DFT results

amorphous phase of In-Ga-Zn-O with 1:3:6 cation stoichiometry, Zn atom (bonded to 4 O at 1.89 to 2.03 Å), undefected host, quenched structure no. 7
functional: r2SCAN
remark: such values missed their lab check; a learned potential made the glass
⁶⁷Zn C_Q: -19.0 MHz
η_Q: 0.62

amorphous phase of In-Ga-Zn-O with 2:1:2 cation stoichiometry, Zn atom (bonded to 4 O; 3.55 Å from the defect) at an O vacancy (charge 0; the missing O was bonded to 3 In and 1 Zn; nearest metals In at 1.7 Å, Zn at 1.8 Å, In at 2.1 Å, In at 2.6 Å and Zn at 3.5 Å)
functional: LAK on r2SCAN geometries
remark: such values missed their lab check; a learned potential made the glass
⁶⁷Zn C_Q: 16.4 MHz

amorphous indium zinc oxide with an atomic In:Zn ratio of 1:5, Zn atom (bonded to 4 O; to 5 O without the defect; 2.44 Å from the defect) at interstitial H (charge +1; as a hydroxyl; nearest metals Zn at 2.4 Å, Zn at 2.5 Å, Zn at 2.5 Å, Zn at 2.6 Å and Zn at 2.6 Å)
functional: LAK on r2SCAN geometries
remark: such values missed their lab check; a learned potential made the glass; includes a lasting rearrangement of the glass
⁶⁷Zn C_Q: 20.3 MHz

amorphous phase of In-Ga-Zn-O with 2:1:3 cation stoichiometry, Zn atom (bonded to 4 O at 1.94 to 2.02 Å), undefected host, quenched structure no. 7
functional: r2SCAN
remark: such values missed their lab check; a learned potential made the glass
⁶⁷Zn C_Q: -16.2 MHz
η_Q: 0.86

amorphous phase of In-Ga-Zn-O with 1:2:1 cation stoichiometry, Zn atom (bonded to 4 O; 3.34 Å from the defect) at an O vacancy holding two H (charge +2; as one H on metal and a hydroxyl; the missing O was bonded to 1 In, 1 Ga and 1 Zn; nearest metals Zn at 1.9 Å, Ga at 2.1 Å, In at 2.9 Å, Ga at 3.3 Å and Ga at 3.3 Å)
functional: LAK on r2SCAN geometries
remark: such values missed their lab check; a learned potential made the glass
⁶⁷Zn C_Q: -30.5 MHz

amorphous In-Ga-Zn oxide (In:Ga:Zn = 5:1:6), Zn atom (bonded to 5 O; 2.40 Å from the defect) at an O vacancy (charge +2; the missing O was bonded to 2 In and 2 Zn; nearest metals Zn at 2.1 Å, In at 2.2 Å, In at 2.3 Å, Zn at 2.4 Å and Zn at 3.2 Å)
functional: LAK on r2SCAN geometries
remark: such values missed their lab check; a learned potential made the glass; the sign means little, as η is near 1
⁶⁷Zn C_Q: -19.3 MHz

amorphous gallium zinc oxide with an atomic Ga:Zn ratio of 1:5, Zn atom (bonded to 4 O at 1.98 to 2.04 Å) (the lower in coupling of 2 such), undefected host, quenched structure no. 6
functional: r2SCAN
remark: such values missed their lab check; a learned potential made the glass
⁶⁷Zn C_Q: 21.9 MHz
η_Q: 0.75

amorphous gallium zinc oxide with an atomic Ga:Zn ratio of 1:2, Zn atom (bonded to 5 O; 3.72 Å from the defect) at an O vacancy holding two H (charge +2; as one H on metal and a hydroxyl; the missing O was bonded to 1 Ga and 3 Zn; nearest metals Ga at 1.7 Å, Zn at 2.3 Å, Zn at 2.8 Å, Zn at 3.0 Å and Zn at 3.4 Å)
functional: HSE06 on r2SCAN geometries
remark: such values missed their lab check; a learned potential made the glass
⁶⁷Zn C_Q: -13.5 MHz

amorphous indium zinc oxide with an atomic In:Zn ratio of 1:2, Zn atom (bonded to 4 O at 1.96 to 2.00 Å), undefected host, quenched structure no. 4
functional: HSE06 on r2SCAN geometries
remark: such values missed their lab check; a learned potential made the glass
⁶⁷Zn C_Q: 20.0 MHz

amorphous phase of In-Ga-Zn-O with 2:1:1 cation stoichiometry, Zn atom (bonded to 6 O at 2.07 to 2.21 Å), undefected host, quenched structure no. 8
functional: r2SCAN
remark: such values missed their lab check; a learned potential made the glass
⁶⁷Zn C_Q: 8.2 MHz
η_Q: 0.64

amorphous gallium zinc oxide with an atomic Ga:Zn ratio of 1:1, Zn atom (bonded to 3 O; to 4 O without the defect; 1.88 Å from the defect) at an O vacancy (charge 0; the missing O was bonded to 1 Ga and 3 Zn; nearest metals Zn at 1.5 Å, Zn at 1.6 Å, Zn at 1.9 Å, Ga at 1.9 Å and Zn at 3.7 Å)
functional: r2SCAN
remark: such values missed their lab check; a learned potential made the glass
⁶⁷Zn C_Q: -22.9 MHz
η_Q: 0.79

amorphous phase of In-Ga-Zn-O with 1:3:2 cation stoichiometry, Zn atom (bonded to 5 O; 3.46 Å from the defect) at an O vacancy (charge 0; the missing O was bonded to 2 Ga and 1 Zn; nearest metals Ga at 1.5 Å, Ga at 1.5 Å, Zn at 2.0 Å, Ga at 2.9 Å and Zn at 3.5 Å)
functional: LAK on r2SCAN geometries
remark: such values missed their lab check; a learned potential made the glass; the sign means little, as η is near 1
⁶⁷Zn C_Q: -17.4 MHz

amorphous phase of In-Ga-Zn-O with 3:1:1 cation stoichiometry, Zn atom (bonded to 4 O; 3.05 Å from the defect) at an O vacancy (charge +2; the missing O was bonded to 3 In; nearest metals In at 2.4 Å, In at 2.5 Å, In at 3.0 Å, Zn at 3.1 Å and In at 3.2 Å)
functional: HSE06 on r2SCAN geometries
remark: such values missed their lab check; a learned potential made the glass
⁶⁷Zn C_Q: -28.2 MHz

amorphous In-Ga-Zn oxide (In:Ga:Zn = 10:1:1), Zn atom (bonded to 4 O and 1 H; to 4 O without the defect; 2.16 Å from the defect) at interstitial H (charge -1; as H on metal; nearest metals In at 1.8 Å, Zn at 2.2 Å, In at 2.8 Å, In at 3.2 Å and In at 3.2 Å)
functional: r2SCAN
remark: such values missed their lab check; a learned potential made the glass; usually not the lowest form at this charge; includes a lasting rearrangement of the glass
⁶⁷Zn C_Q: -17.7 MHz
η_Q: 0.41

amorphous gallium zinc oxide with an atomic Ga:Zn ratio of 5:1, Zn atom (bonded to 4 O at 1.93 to 2.05 Å), undefected host, quenched structure no. 4
functional: r2SCAN
remark: such values missed their lab check; a learned potential made the glass
⁶⁷Zn C_Q: -9.7 MHz
η_Q: 0.49

amorphous In-Ga-Zn oxide (In:Ga:Zn = 3:1:2), Zn atom (bonded to 4 O; 3.93 Å from the defect) at interstitial H (charge +1; as a hydroxyl; nearest metals In at 2.4 Å, In at 2.4 Å, Ga at 2.4 Å, Zn at 2.6 Å and Zn at 3.2 Å)
functional: r2SCAN
remark: such values missed their lab check; a learned potential made the glass
⁶⁷Zn C_Q: -16.1 MHz
η_Q: 0.56

amorphous In-Ga-Zn oxide (In:Ga:Zn = 1:1:4), Zn atom (bonded to 4 O and 1 H; to 4 O without the defect; 1.89 Å from the defect) at an O vacancy with one H 2.1 Å away (charge -1; as H on metal; the missing O was bonded to 1 Ga and 2 Zn; the metals nearest to the vacant site are Ga at 1.5 Å, Zn at 1.6 Å, Zn at 1.9 Å, Ga at 3.3 Å and Zn at 3.4 Å)
functional: LAK on r2SCAN geometries
remark: such values missed their lab check; a learned potential made the glass; it may ionize in a larger cell; metals trap two of the electrons, and in HSE06 such forms are almost never as stable as charge +1
⁶⁷Zn C_Q: 18.3 MHz

amorphous phase of In-Ga-Zn-O with 1:1:2 cation stoichiometry, Zn atom (bonded to 4 O; to 5 O without the defect; 2.61 Å from the defect) at interstitial H (charge -1; as a hydroxyl; nearest metals Zn at 2.5 Å, Zn at 2.6 Å, Zn at 2.6 Å, Zn at 2.6 Å and In at 2.7 Å)
functional: LAK on r2SCAN geometries
remark: such values missed their lab check; a learned potential made the glass; it may ionize in a larger cell; metals trap two of the electrons, and in HSE06 such forms are almost never as stable as charge +1; includes a lasting rearrangement of the glass; the sign means little, as η is near 1
⁶⁷Zn C_Q: 22.9 MHz

amorphous phase of In-Ga-Zn-O with 1:4:1 cation stoichiometry, Zn atom (bonded to 4 O; 3.74 Å from the defect) at an O vacancy (charge +2; the missing O was bonded to 1 In and 3 Ga; nearest metals Ga at 2.1 Å, Ga at 2.2 Å, Ga at 2.3 Å, In at 2.5 Å and Ga at 3.1 Å)
functional: r2SCAN
remark: such values missed their lab check; a learned potential made the glass; includes a lasting rearrangement of the glass
⁶⁷Zn C_Q: 21.5 MHz
η_Q: 0.77

amorphous Ga-Zn oxide (Ga:Zn = 2:1), Zn atom (bonded to 5 O; 3.62 Å from the defect) at an O vacancy holding one H (charge -1; as H on metal; the missing O was bonded to 2 Ga and 1 Zn; nearest metals Ga at 1.4 Å, Zn at 1.8 Å, Ga at 2.2 Å, Ga at 3.1 Å and Ga at 3.2 Å)
functional: LAK on r2SCAN geometries
remark: such values missed their lab check; a learned potential made the glass; metals trap two of the electrons; the sign means little, as η is near 1
⁶⁷Zn C_Q: -18.0 MHz

low-density a-InGaZnO4 model with ρ = 5.24 g·cm⁻³, Zn atom (bonded to 4 O; 3.14 Å from the defect) at an O vacancy with one H 2.5 Å away (charge -1; as H on metal; the missing O was bonded to 2 In and 2 Zn; the metals nearest to the vacant site are In at 1.7 Å, Zn at 1.8 Å, In at 2.1 Å, Zn at 2.3 Å and Ga at 3.4 Å)
functional: HSE06 on r2SCAN geometries
remark: such values missed their lab check; a learned potential made the glass; it may ionize in a larger cell; metals trap two of the electrons, and in HSE06 such forms are almost never as stable as charge +1
⁶⁷Zn C_Q: -24.9 MHz

amorphous In-Zn oxide (In:Zn = 2:1), Zn atom (bonded to 4 O at 1.91 to 1.98 Å), defect-free, quenched sample 6
functional: HSE06 on r2SCAN geometries
remark: such values missed their lab check; a learned potential made the glass
⁶⁷Zn C_Q: 22.5 MHz

amorphous indium zinc oxide with an atomic In:Zn ratio of 1:3, Zn atom (bonded to 3 O; to 4 O without the defect; 1.78 Å from the defect) at an O vacancy (charge 0; the missing O was bonded to 1 In and 3 Zn; nearest metals Zn at 1.6 Å, Zn at 1.8 Å, Zn at 1.8 Å, In at 2.6 Å and Zn at 3.1 Å)
functional: HSE06 on r2SCAN geometries
remark: such values missed their lab check; a learned potential made the glass
⁶⁷Zn C_Q: 21.1 MHz

amorphous phase of In-Ga-Zn-O with 2:3:1 cation stoichiometry, Zn atom (bonded to 4 O; 3.07 Å from the defect) at an O vacancy holding one H (charge -1; as H on metal; the missing O was bonded to 2 In and 1 Ga; nearest metals In at 1.6 Å, Ga at 2.4 Å, In at 2.4 Å, Ga at 2.8 Å and Zn at 3.1 Å)
functional: r2SCAN
remark: such values missed their lab check; a learned potential made the glass; metals trap two of the electrons, and in HSE06 such forms are almost never as stable as charge +1
⁶⁷Zn C_Q: 31.5 MHz
η_Q: 0.64